Calculated properties

1. antipolar orthorhombic (Pbca) ZrO2 with Sr on 6.25% of the cation sites and compensating vacancies on 3.12% of the O sites, with the dopants filling adjacent cation planes in turn, normal to the polar phase's b axis, stress-free, Zr30Sr2O62 cell: HSE06 on r2SCAN+rVV10 geometries (remark: not checked against measurements) relative energy (polar Pca2_1 phase = 0) -12.4 meV per formula unit
2. tetragonal (P42/nmc) Hf0.5Zr0.5O2 with In on 3.12% of the cation sites and Ta on 3.12% of the cation sites, stress-free, one quasi-random Hf15Zr15InTaO64 cell: LDA (remark: the same calculation in r2SCAN+rVV10 missed its lab check) relative energy (polar Pca2_1 phase = 0) 41.6 meV per formula unit
3. Hf₀.₅Zr₀.₅O₂ in the tetragonal P42/nmc structure with La replacing 6.25% of the cations, charge-balanced by vacancies on 1.56% of the O sites, stress-free, one quasi-random Hf15Zr15La2O63 cell: LDA (remark: the same calculation in r2SCAN+rVV10 missed its lab check; the tetragonal cell is distorted, and is tetragonal only on average) relative energy (polar Pca2_1 phase = 0) 4.9 meV per formula unit
4. Lu-doped m-ZrO₂ (P21/c), 18.8 cat% Lu, with 4.69% compensating O vacancies, stress-free, one quasi-random Zr26Lu6O61 cell: LDA (remark: not checked against measurements; the polar phase is strongly distorted; the monoclinic phase is strongly distorted) relative energy (polar Pca2_1 phase = 0) -15.9 meV per formula unit
5. gadolinium–germanium co-doped tetragonal Hf₀.₅Zr₀.₅O₂ (P42/nmc), on 6.25% and 3.12% of cation sites respectively, with 1.56% of O sites vacant as compensation, stress-free, one quasi-random Zr15Hf14Gd2GeO63 cell: PBEsol (remark: the same calculation in r2SCAN+rVV10 missed its lab check) relative energy (polar Pca2_1 phase = 0) -12.1 meV per formula unit
6. HfO₂ in the tetragonal P42/nmc structure with Ta replacing 12.5% of the cations and N replacing 6.25% of the anions, stress-free, one quasi-random Hf28Ta4O60N4 cell: PBEsol (remark: the same calculation in r2SCAN+rVV10 missed its lab check; the tetragonal cell is distorted, and is tetragonal only on average) relative energy (polar Pca2_1 phase = 0) 59.2 meV per formula unit
7. t-phase HfO₂ (space group P42/nmc) with 6.25 cation% Lu and 6.25 cation% Nb, stress-free, one quasi-random Hf28Lu2Nb2O64 cell: LDA (remark: the same calculation in r2SCAN+rVV10 missed its lab check) relative energy (polar Pca2_1 phase = 0) 51.9 meV per formula unit
8. HfO₂ in the tetragonal P42/nmc structure with Mg replacing 9.38% of the cations, charge-balanced by vacancies on 4.69% of the O sites, stress-free, one quasi-random Hf29Mg3O61 cell: LDA (remark: the same calculation in r2SCAN+rVV10 missed its lab check; the tetragonal cell is distorted, and is tetragonal only on average; nearer to cubic than to tetragonal) relative energy (polar Pca2_1 phase = 0) -32.2 meV per formula unit